Simulation summary

Calculations on near-interface trivalent silicon (two Si back bonds, one O back bond), SiO2 on Si(001) (1.2 Å into the Si from interface 1, total charge +1, reaction: Si-H + H in a bond of the channel → bare Si + H2) with r2SCAN (remark: one path at one site in one model; the reactants have a lower arrangement; only H's modes are counted; the same calculation in HSE06 missed its lab check) yield a zero-point energy correction to the forward activation energy, with hydrogen of -0.082 eV, a zero-point vibrational energy (ZPVE) correction to the forward barrier height, deuterium case of -0.058 eV, a ΔZPE‡_rev (H) of 0.005 eV, a ZPE correction to the reverse activation energy (D) of 0.003 eV, a ZPE(final state) − ZPE(initial state), H isotope of -0.087 eV and a ZPE(final state) − ZPE(initial state), D isotope of -0.061 eV.

With r2SCAN, we obtain for a Si dangling bond (backed by three N) near the interface of SiO2 on Si3N4 (2.0 Å into the amorphous Si3N4 from interface 1, total charge +1, reaction: Si-H → bare Si + H on a nearby anion) (remark: one path at one site in one model; only H's modes are counted; not checked against measurements) a zero-point energy correction to the forward activation energy, with hydrogen of -0.113 eV, a zero-point vibrational energy (ZPVE) correction to the forward barrier height, deuterium case of -0.080 eV, a ΔZPE‡_rev (H) of -0.158 eV, a ZPE correction to the reverse activation energy (D) of -0.112 eV, a ZPE(final state) − ZPE(initial state), H isotope of 0.046 eV and a ZPE(final state) − ZPE(initial state), D isotope of 0.032 eV.

Calculations on a regular Si-O bond near the interface of SiO2 on Si0.5Ge0.5(001) strained to Si (0.6 Å into the Si0.5Ge0.5 from interface 1, total charge 0, reaction: Si-O + HF → Si-F + H-O) with r2SCAN (remark: one path at one site in one model; only H's modes are counted, with one too many at the saddle; not checked against measurements) yield a zero-point energy correction to the forward activation energy, with hydrogen of -0.045 eV, a zero-point vibrational energy (ZPVE) correction to the forward barrier height, deuterium case of -0.032 eV, a ΔZPE‡_rev (H) of -0.058 eV, a ZPE correction to the reverse activation energy (D) of -0.041 eV, a ZPE(final state) − ZPE(initial state), H isotope of 0.014 eV and a ZPE(final state) − ZPE(initial state), D isotope of 0.010 eV.

Calculations on a single O vacancy near where Al2O3 meets the In-terminated (001) face of InP (2.5 Å into the amorphous Al2O3 from interface 1, the upper cation-terminated (001) face of InP against Al2O3, total charge +1, reaction: H in the O vacancy → the vacancy + H on a nearby anion) with r2SCAN (remark: one path at one site in one model; only H's modes are counted; not checked against measurements) yield a zero-point energy correction to the forward activation energy, with hydrogen of -0.095 eV, a zero-point vibrational energy (ZPVE) correction to the forward barrier height, deuterium case of -0.067 eV, a ΔZPE‡_rev (H) of -0.150 eV, a ZPE correction to the reverse activation energy (D) of -0.106 eV, a ZPE(final state) − ZPE(initial state), H isotope of 0.054 eV and a ZPE(final state) − ZPE(initial state), D isotope of 0.038 eV.

Calculations on the reaction Ru(C2H5)Cp(CO)2* → Ru(CH3CH)Cp(CO)2* + H* on Ru(10-11) with rev-vdW-DF2 (remark: the barrier may be far too high, as the path may not begin at the reactant's lowest pose) yield a ZPE difference between transition state and initial state of -0.08 eV.

With r2SCAN, we obtain for a near-interface Si DB (back bonds to 2 Si + 1 O) in HfO2/SiO2/Si(001) model 2 (0.5 Å into the Si from interface 4, the lower (001) face of Si against SiO2, total charge -1, reaction: Si-H → H in one of that atom's back bonds) (remark: one path at one site in one model; a carrier stays in the bands, so the reacting atoms have another charge; only H's modes are counted; the same calculation in HSE06 missed its lab check) a zero-point energy correction to the forward activation energy, with hydrogen of -0.058 eV, a zero-point vibrational energy (ZPVE) correction to the forward barrier height, deuterium case of -0.041 eV, a ΔZPE‡_rev (H) of -0.034 eV, a ZPE correction to the reverse activation energy (D) of -0.024 eV, a ZPE(final state) − ZPE(initial state), H isotope of -0.024 eV and a ZPE(final state) − ZPE(initial state), D isotope of -0.017 eV.

With r2SCAN, we obtain for a Si dangling bond (backed by three C) near the interface of SiO2 on the polar faces of 4H-SiC (model 3) (0.6 Å into the 4H-SiC from interface 1, the Si face, (0001), of 4H-SiC against SiO2, total charge 0, reaction: Si• + NH3 → Si-NH2 + H) (remark: one path at one site in one model; the bonds that change differ from those named; the released atom ends up bonded, not free; only H's modes are counted; not checked against measurements) a zero-point energy correction to the forward activation energy, with hydrogen of -0.201 eV, a zero-point vibrational energy (ZPVE) correction to the forward barrier height, deuterium case of -0.142 eV, a ΔZPE‡_rev (H) of -0.098 eV, a ZPE correction to the reverse activation energy (D) of -0.069 eV, a ZPE(final state) − ZPE(initial state), H isotope of -0.103 eV and a ZPE(final state) − ZPE(initial state), D isotope of -0.073 eV.

With r2SCAN, we obtain for a near-interface As dangling-bond trap with Al, Ga and In back bonds (one of each) for Al2O3 on As-terminated In0.5Ga0.5As(001) (1.0 Å into the In0.5Ga0.5As from interface 2, the lower As-terminated (001) face of In0.5Ga0.5As against Al2O3, total charge 0, reaction: As-H + HCl → As-Cl + H2) (remark: one path at one site in one model; an end point may not be fully relaxed; more than one step, with one saddle converged; the path dips below its end; only H's modes are counted, with one too many at the saddle; not checked against measurements) a zero-point energy correction to the forward activation energy, with hydrogen of -0.009 eV, a zero-point vibrational energy (ZPVE) correction to the forward barrier height, deuterium case of -0.007 eV, a ΔZPE‡_rev (H) of -0.007 eV, a ZPE correction to the reverse activation energy (D) of -0.005 eV, a ZPE(final state) − ZPE(initial state), H isotope of -0.003 eV and a ZPE(final state) − ZPE(initial state), D isotope of -0.002 eV.